Computed values

Q: What does r2SCAN + a Boltzmann size-effect model give for PtCu3 in Pm-3m ((001) top surface, current in that plane and perpendicular to [100], single crystal with fully diffuse surfaces) (remark: not checked against measurements; its bulk resistivity comes from a calculation that missed its lab check)?
A: The film resistivity ρ at t = 5 nm, T = 295 K is 9.15 micro-ohm cm, the film resistivity ρ at t = 10 nm, T = 295 K is 6.49 micro-ohm cm and the film resistivity ρ at t = 20 nm, T = 295 K is 4.92 micro-ohm cm.

Task: estimate the r2SCAN + a Boltzmann size-effect model result for Li2PdGa in F-43m ((111) single crystal, transport along [10-1], fully diffuse surface scattering (p = 0)) (remark: not checked against measurements; its bulk resistivity comes from a calculation that missed its lab check).
Answer: film resistivity ρ at t = 5 nm, T = 295 K 16.5 micro-ohm cm, film resistivity ρ at t = 10 nm, T = 295 K 12.5 micro-ohm cm and film resistivity ρ at t = 20 nm, T = 295 K 10.5 micro-ohm cm